r2SCAN ΔSCF on r2SCAN+rVV10 geometries run on uncovered (0001) face of ruthenium, Cl atom (in Cl3W; bonded to W, and to 2 Ru of the surface) of the adsorbed product of the step WCl4* → WCl3* + Cl* (earlier: WCl5 dissociates at its bond to Cl), adsorbate coverage of 0.99 per nm² (remark: its lab check passed, but had no case like this; the product may have lower forms) finished: binding energy Eb of the chlorine 2p3/2 level with respect to the Fermi energy after calibration to one experimental line = 199.00 eV
PBEsol ΔSCF on r2SCAN+rVV10 geometries run on half-monolayer (2×1) phase of O in triply coordinated sites on Mo(110), Cl atom (bonded to 3 Mo of the surface) of reacted HfCl4 (split into Cl3Hf (on Mo and O) and Cl (on Mo)), adsorbate coverage of 0.89 per nm² (remark: its lab check passed, but had no case like this; other products may be lower) finished: binding energy Eb of the chlorine 2p3/2 level with respect to the Fermi energy after calibration to one experimental line = 198.95 eV